Calculated properties

Within RPBE, carbon at the germanium position ($\mathrm{C_{Ge}}$) (next to 1 Ge and 3 Si) in GeSi in P2/m (1 in 12) is found to have a computed energy gap between occupied and unoccupied states of 0.064 eV. Mg$_{3}$N$_{8}$Si$_{4}$Zn in P1 was studied in PET-OMat-S (machine-learned potential), where its isotropic shear modulus μ (Hill approximation) equals 108.7 GPa, its polycrystalline Young's modulus (Hill) equals 269.2 GPa, its ω$_{max}$(Γ) of the simulation cell equals 928.9 cm⁻¹, its ΔE$_{mix}$ vs. Pna21 MgSiN$_{2}$ and Pna21 ZnSiN$_{2}$ equals -2.190 meV atom⁻¹, its ν$_{VRH}$ equals 0.238 and its isotropic aggregate V$_{P}$ equals 9.517 km s⁻¹. a (10-10)-oriented Pb$_{4}$S$_{3}$Se surface in R-3m (6.2 Å film) was studied in PW91, where its computed min. direct gap equals 0.345 eV. Within DFT (PBE), a neutral Ge-on-Sb antisite in Ge2SbGaTe5 in P3m1 (36-atom cell) is found to have a near-Fermi-level density of states (DOS, window half-width ≈ 0.4 eV) of 0.333 states/eV per atom. a (11-20)-oriented AlCu surface in R-3m (4.2 Å film) was studied in PET-OMat-S (machine-learned potential), where its specific surface energy equals 1.3 J/m^2. Within DFT (PBE), a thin film exposing the (0001) face of CNb (about 9 Å thick, with In for the outermost Nb) is found to have a near-Fermi-level density of states (DOS, window half-width ≈ 0.2 eV) of 0.186 states/eV per atom. Within RPBE, a (110)-oriented HgSr surface in Pm-3m (11.4 Å film) is found to have a specific surface energy of 0.7 J/m^2. La2Ni4Si3Ge in Amm2 was studied in DFT (PBEsol), where its formation energy per atom equals -0.8 eV per atom.